- rs-Al₀.₈₃Sc₀.₁₇N with 8.33 cation% Lu, stress-free, one quasi-random Al36Sc8Lu4N48 cell: HSE06 on r²SCAN+rVV10 geometries (remark: not checked against measurements) valence-band maximum relative to that of the wurtzite phase, aligned at the anions 1.23 eV, ΔE_c relative to wurtzite (anion-aligned) -0.91 eV
- zinc blende Al0.83Sc0.17N with Ga on 50% of the cation sites, stress-free, one quasi-random Ga24Al16Sc8N48 cell: HSE06 on r²SCAN+rVV10 geometries (remark: not checked against measurements) valence-band maximum relative to that of the wurtzite phase, aligned at the anions -0.15 eV, ΔE_c relative to wurtzite (anion-aligned) -0.19 eV
- layered hexagonal (held flat) Zn0.67Mg0.33O with uncompensated vacancies on 6.25% of the O sites, stress-free, one quasi-random Zn32Mg16O45 cell: HSE06 on r²SCAN+rVV10 geometries (remark: not checked against measurements) valence-band maximum relative to that of the wurtzite phase, aligned at the anions 0.83 eV, ΔE_c relative to wurtzite (anion-aligned) 0.02 eV
- layered hexagonal (held flat) AlN with Ca on 16.7% of the cation sites and Si on 16.7% of the cation sites, stress-free, one quasi-random Al32Ca8Si8N48 cell: HSE06 on r²SCAN+rVV10 geometries (remark: not checked against measurements) valence-band maximum relative to that of the wurtzite phase, aligned at the anions 0.40 eV, ΔE_c relative to wurtzite (anion-aligned) 0.14 eV
- AlN:Mg,Si (8.33 and 8.33 cat%, respectively), layered hexagonal structure with the layers fixed flat, stress-free, one quasi-random Al40Mg4Si4N48 cell: HSE06 on r²SCAN+rVV10 geometries (remark: not checked against measurements) valence-band maximum relative to that of the wurtzite phase, aligned at the anions 0.79 eV, ΔE_c relative to wurtzite (anion-aligned) 0.29 eV
- rs-AlN with 41.7 cation% Lu, stress-free, one quasi-random Al28Lu20N48 cell: HSE06 on r²SCAN+rVV10 geometries (remark: not checked against measurements) valence-band maximum relative to that of the wurtzite phase, aligned at the anions 1.01 eV, ΔE_c relative to wurtzite (anion-aligned) -0.64 eV
- (Ca, Hf)-codoped AlN in the rocksalt structure (25% and 25% of cation sites, respectively), stress-free, one quasi-random Al24Ca12Hf12N48 cell: HSE06 on r²SCAN+rVV10 geometries (remark: not checked against measurements) valence-band maximum relative to that of the wurtzite phase, aligned at the anions -0.18 eV, ΔE_c relative to wurtzite (anion-aligned) -0.23 eV
- nonpolar layered hexagonal GaN in which the layers are held flat, beryllium substitutes for 12.5% of the cations and 4.17% of the nitrogen sites are left empty to compensate, stress-free, one quasi-random Ga42Be6N46 cell: HSE06 on r²SCAN+rVV10 geometries (remark: not checked against measurements) valence-band maximum relative to that of the wurtzite phase, aligned at the anions 0.44 eV, ΔE_c relative to wurtzite (anion-aligned) 0.03 eV
- zinc blende ZnO with Mg on 58.3% of the cation sites, stress-free, one quasi-random Mg28Zn20O48 cell: HSE06 on r²SCAN+rVV10 geometries (remark: not checked against measurements) valence-band maximum relative to that of the wurtzite phase, aligned at the anions -0.02 eV, ΔE_c relative to wurtzite (anion-aligned) -0.13 eV
- GaN:Zn,Nb (25 and 12.5 cat%, respectively), layered hexagonal structure with the layers fixed flat, stress-free, one quasi-random Ga30Zn12Nb6N48 cell: HSE06 on r²SCAN+rVV10 geometries (remark: not checked against measurements) valence-band maximum relative to that of the wurtzite phase, aligned at the anions -0.44 eV, ΔE_c relative to wurtzite (anion-aligned) -0.30 eV
- (Ca, Si)-codoped AlN in the rocksalt structure (12.5% and 12.5% of cation sites, respectively), stress-free, one quasi-random Al36Ca6Si6N48 cell: HSE06 on r²SCAN+rVV10 geometries (remark: not checked against measurements) valence-band maximum relative to that of the wurtzite phase, aligned at the anions 0.46 eV, ΔE_c relative to wurtzite (anion-aligned) 0.56 eV
- rock salt AlN with Li on 16.7% of the cation sites and V on 16.7% of the cation sites, stress-free, one quasi-random Al32Li8V8N48 cell: HSE06 on r²SCAN+rVV10 geometries (remark: not checked against measurements) valence-band maximum relative to that of the wurtzite phase, aligned at the anions -0.49 eV, ΔE_c relative to wurtzite (anion-aligned) 0.11 eV
- zinc-blende phase of GaN in which magnesium substitution for 6.25% of the cations is compensated by vacancies on 2.08% of the nitrogen sublattice, stress-free, one quasi-random Ga45Mg3N47 cell: HSE06 on r²SCAN+rVV10 geometries (remark: not checked against measurements) valence-band maximum relative to that of the wurtzite phase, aligned at the anions 0.07 eV, ΔE_c relative to wurtzite (anion-aligned) -0.11 eV
- rock salt GaN with Yb on 16.7% of the cation sites, stress-free, one quasi-random Ga40Yb8N48 cell: HSE06 on r²SCAN+rVV10 geometries (remark: not checked against measurements; 4f levels left out) valence-band maximum relative to that of the wurtzite phase, aligned at the anions 0.49 eV, ΔE_c relative to wurtzite (anion-aligned) -0.23 eV
- planar-constrained hexagonal h-Ga₀.₇₅Sc₀.₂₅N with 16.7% of the cations replaced by La, stress-free, one quasi-random Ga28Sc12La8N48 cell: HSE06 on r²SCAN+rVV10 geometries (remark: not checked against measurements) valence-band maximum relative to that of the wurtzite phase, aligned at the anions 0.40 eV, ΔE_c relative to wurtzite (anion-aligned) -0.15 eV
- planar-constrained hexagonal h-AlN with 41.7% of the cations replaced by Gd, stress-free, one quasi-random Al28Gd20N48 cell: HSE06 on r²SCAN+rVV10 geometries (remark: not checked against measurements; 4f levels left out) valence-band maximum relative to that of the wurtzite phase, aligned at the anions 0.73 eV, ΔE_c relative to wurtzite (anion-aligned) -0.57 eV
- Al₀.₇₅Sc₀.₂₅N:Zn,Si (8.33 and 8.33 cat%, respectively), layered hexagonal structure with the layers fixed flat, stress-free, one quasi-random Al28Sc12Si4Zn4N48 cell: HSE06 on r²SCAN+rVV10 geometries (remark: not checked against measurements) valence-band maximum relative to that of the wurtzite phase, aligned at the anions 0.69 eV, ΔE_c relative to wurtzite (anion-aligned) -0.10 eV
- zinc blende AlN co-doped with 16.7% Zn and 16.7% Zr on the cation sites, stress-free, one quasi-random Al32Zn8Zr8N48 cell: HSE06 on r²SCAN+rVV10 geometries (remark: not checked against measurements) valence-band maximum relative to that of the wurtzite phase, aligned at the anions -0.37 eV, ΔE_c relative to wurtzite (anion-aligned) -0.36 eV
- rock salt AlN with Mg on 33.3% of the cation sites and Ta on 16.7% of the cation sites, stress-free, one quasi-random Al24Mg16Ta8N48 cell: HSE06 on r²SCAN+rVV10 geometries (remark: not checked against measurements) valence-band maximum relative to that of the wurtzite phase, aligned at the anions -0.18 eV, ΔE_c relative to wurtzite (anion-aligned) -0.72 eV
- zinc blende Al0.67Sc0.33N with Lu on 2.08% of the cation sites, stress-free, one quasi-random Al31Sc16LuN48 cell: HSE06 on r²SCAN+rVV10 geometries (remark: not checked against measurements) valence-band maximum relative to that of the wurtzite phase, aligned at the anions -0.13 eV, ΔE_c relative to wurtzite (anion-aligned) -0.75 eV
- germanium-doped rocksalt AlN, dopant site fraction 6.25%, compensating cation-vacancy site fraction 2.08%, stress-free, one quasi-random Al44Ge3N48 cell: HSE06 on r²SCAN+rVV10 geometries (remark: not checked against measurements) valence-band maximum relative to that of the wurtzite phase, aligned at the anions -0.53 eV, ΔE_c relative to wurtzite (anion-aligned) 0.13 eV
- rock-salt phase of Al₀.₆₇Sc₀.₃₃N containing 18.8 at.% Be (cation basis) with a compensating N-site vacancy fraction of 6.25%, stress-free, one quasi-random Al23Sc16Be9N45 cell: HSE06 on r²SCAN+rVV10 geometries (remark: not checked against measurements) valence-band maximum relative to that of the wurtzite phase, aligned at the anions 0.41 eV, ΔE_c relative to wurtzite (anion-aligned) -0.20 eV
- zinc blende GaN co-doped with 25% Zn and 25% Si on the cation sites, stress-free, one quasi-random Ga24Zn12Si12N48 cell: HSE06 on r²SCAN+rVV10 geometries (remark: not checked against measurements) valence-band maximum relative to that of the wurtzite phase, aligned at the anions -0.06 eV, ΔE_c relative to wurtzite (anion-aligned) -0.09 eV
- rs-Ga₀.₇₅Sc₀.₂₅N with 4.17 cation% Lu, stress-free, one quasi-random Ga34Sc12Lu2N48 cell: HSE06 on r²SCAN+rVV10 geometries (remark: not checked against measurements) valence-band maximum relative to that of the wurtzite phase, aligned at the anions 0.63 eV, ΔE_c relative to wurtzite (anion-aligned) -0.45 eV